| Crystal | System | Theory | Remark | Lowest principal value of the elastic dipole (positive if it expands the crystal) (charge 0) [eV] | Middle principal value of the elastic dipole (positive if it expands the crystal) (charge 0) [eV] | Highest principal value of the elastic dipole (positive if it expands the crystal) (charge 0) [eV] |
|---|---|---|---|---|---|---|
| sinoite (Si2N2O) | (P_Si–B_Si) defect complex, most favourable atomic arrangement for each defect charge | hybrid DFT (HSE06) | not checked against measurements | -12.2 | -8.3 | 2.4 |